{"formula": "W8SiGe3", "sg": "P422", "xc": "hybrid DFT (HSE06)", "calculated band gap [eV]": 0.00}
{"formula": "SrCuCl4", "sg": "I4/mcm", "xc": "PBEsol+DMFT", "remark": "not the ground state", "calculated band gap [eV]": 3.18}
{"formula": "Ga4Te3Se", "sg": "P3m1", "xc": "PBEsol+D3(BJ)", "mean electron mass [electron masses]": 0.12}
{"formula": "Y2FeZnC", "sg": "P4/mmm", "xc": "DFT-PBEsol", "volume [Å³ per atom]": 17.4}
{"formula": "In3AuSr2", "sg": "Cm, monoclinic", "xc": "HISS", "density of states within about 0.2 eV of the Fermi level [states/eV per atom]": 0.360}
{"formula": "anti-ThCr2Si2-type BiGd2O2", "case": "uniaxial strain ε = +1% along [001]", "xc": "hybrid DFT (HSE06)", "volume [Å³ per atom]": 21.1}
{"formula": "Pb5ZnSe2Te4", "sg": "P3m1", "xc": "vdW-DF-C09", "calculated band gap [eV]": 0.34}
{"formula": "InSbS3", "sg": "Cmc21", "case": "-2.4% uniaxial strain along [010]", "xc": "r2SCAN+D3(BJ)-ATM", "calculated smallest direct gap [eV]": 1.399}
{"formula": "HfO2", "sg": "Pmn2_1, orthorhombic", "xc": "DFT-PBEsol", "lowest optical phonon at the zone centre (negative if imaginary) [cm⁻¹]": 116.2, "mean electronic relative permittivity": 5.112, "long-wavelength refractive index (mean over directions)": 2.261, "observed": "HfO2 (phase not stated): electronic permittivity = 4 (refractive index squared), refractive index = 1.95 (infrared)"}
{"formula": "Ba3CaZn4Ge4", "sg": "C2/m", "xc": "hybrid DFT (HSE06)", "density of states within about 0.4 eV of the Fermi level [states/eV per atom]": 0.160, "energy of mixing from BaZnGe and CaZnGe in the P63/mmc structure [meV/atom]": 16.06}
{"formula": "Zr3Y3Sb2As4", "sg": "P-1, triclinic", "xc": "DFT (r2SCAN)", "mean distance from As to its 6 nearest neighbours [Å]": 2.840}
{"formula": "SnHfSc", "sg": "P4/nmm, tetragonal", "xc": "PET-OMat-S (machine-learned potential)", "volume [Å³ per atom]": 23.4}